HfZrN2 (R-3m); PBEsol; D(E) averaged from about 0.2 eV below to about 0.2 eV above EF: 0.311 states/eV per atom; average Fermi velocity: 8.752 10⁵ m/s; energy relative to the P-6m2 phase: -47.88 meV per atom
AlCu2Y2 (Cmmm); r2SCAN; D(E) averaged from about 0.2 eV below to about 0.2 eV above EF: 0.622 states/eV per atom
PtW8 (I4/mmm); PBEsol; D(E) averaged from about 0.2 eV below to about 0.2 eV above EF: 0.795 states/eV per atom; polycrystalline shear modulus in the Voigt-Reuss-Hill approximation: 108.5 GPa; aggregate Young's modulus Y (VRH): 291.8 GPa; single-crystal elastic constant C11: 423.3 GPa; single-crystal elastic constant C12: 264.8 GPa; single-crystal elastic constant C13: 247.2 GPa
AlV2 (Fmmm); AM05; D(E) averaged from about 0.2 eV below to about 0.2 eV above EF: 0.877 states/eV per atom; average Fermi velocity: 2.943 10⁵ m/s; energy relative to the I4/mmm phase: 35.15 meV per atom
Al2B2NAs3 (Amm2); rSCAN; D(E) averaged from about 0.2 eV below to about 0.2 eV above EF: 0.123 states/eV per atom
Cu3Rh2 (R-3m); HSEsol; D(E) averaged from about 0.2 eV below to about 0.2 eV above EF: 0.569 states/eV per atom
PdSnU (P63/mmc); PBEsol; D(E) averaged from about 0.2 eV below to about 0.2 eV above EF: 1.400 states/eV per atom; degree of spin polarisation around EF: 52.15 %
Ag3Co3W2 (Amm2), under 2.5 GPa pressure; r2SCAN; D(E) averaged from about 0.2 eV below to about 0.2 eV above EF: 0.959 states/eV per atom